| Compound | Case | Theory | Remark | Defect concentration for a 10% reduction in lattice thermal conductivity at 300 K [per cm³] | Defect concentration for a 50% reduction in lattice thermal conductivity at 300 K [per cm³] |
|---|---|---|---|---|---|
| wurtzite AlN | substitutional P on the Al site, direction-averaged, defect charge +2, carrier-phonon scattering not included | HSE06 (partly with r2SCAN force constants) + T-matrix and Boltzmann transport | the same calculation in r2SCAN missed its lab check on dopants that give free carriers; the defect's scattering is probably a little low | 2.9e+19 | 5.1e+20 |